Calculated properties

| Formula | Case | Functional | Remark | seg. energy w.r.t. mid-film (negative means favorable) [eV per La] |
|---|---|---|---|---|
| a free-standing (001) film of 6 cation layers cut from polar orthorhombic (Pca21) Hf0.5Zr0.5O2 | polar axis c, Hf and Zr in alternate planes, 1×2 cell, with 2 × (OH⁻ added on the positive face and H⁺ added on the negative face), doped with 2 La for Hf and 1 O vacancy per 53 Å² cell, dopants in the outermost cation layer at the polarization's positive face | r²SCAN on r²SCAN+rVV10 geometries | the same calculation in r2SCAN+rVV10 missed its lab check; includes a lasting rearrangement of the host; includes a rearrangement of a face with the dopants in the middle | -0.930 |
| free-standing ZrO<sub>2</sub> slab (parent phase: antipolar orthorhombic Pbca, orientation: (001), cation layers: 6) | bare surfaces, (hkl) referred to 10.1 × 5.3 × 5.1 Å, 1 La-for-Zr substitution and 1 H interstitial per 53 Å² cell, dopants in the outermost cation layer | r²SCAN+rVV10 | this method missed its lab check; includes a lasting rearrangement of the host; includes a rearrangement of a face with the dopants in the middle | -2.576 |